Computed values

Q: What does DFT-PBEsol give for the neutral Mn<sub>S</sub> defect in Zr<sub>6</sub>MnS<sub>2</sub> in P31m (27-atom cell) (remark: doubtful)?
A: The net spin moment of the cell is 1.39 μB.

Task: estimate the hybrid DFT (HSE06) result for Zr<sub>6</sub>Zn<sub>5</sub>In(001) surface in Immm (13.1 Å film).
Answer: work function 4.0 eV

Task: estimate the DFT (r2SCAN) result for the Mn<sub>V</sub> defect in Ta<sub>5</sub>VSn<sub>2</sub> in P-4m2 (1 in 4).
Answer: density of states within about 0.4 eV of the Fermi level 0.858 states/eV per atom, spin polarisation near the Fermi level -17.92 %, net spin moment of the cell 4.548 μB and largest spin moment on one atom 3.400 μB

Q: What does PBEsol+D3(BJ) give for a neutral O interstitial in Ba3Ca3As2P4 in P-62m (36-atom cell, from the pure elements) (remark: doubtful: it includes the strain energy of another functional's geometry)?
A: The formation energy is -3.7 eV.

Task: estimate the DFT-PBEsol result for La substituting for Nd in NdBi2O4I in P4/mmm (1 in 4).
Answer: substitution energy -0.2 eV

Task: estimate the SevenNet-l3i5 (machine-learned potential) result for the neutral Fe<sub>Si</sub> defect in Sc<sub>2</sub>FeSiSn in C2/m (30-atom cell, from the pure elements).
Answer: formation energy 1.9 eV

Task: estimate the DFT-PBEsol result for Tl<sub>3</sub>AsSeS<sub>2</sub> in Cm.
Answer: volume 26 Å³ per atom

Q: What does r2SCAN+D3(BJ)+SOC give for Ge substituting for As in rock-salt InAs in Fm-3m (1 in 16)?
A: The density of states within about 0.4 eV of the Fermi level is 0.499 states/eV per atom.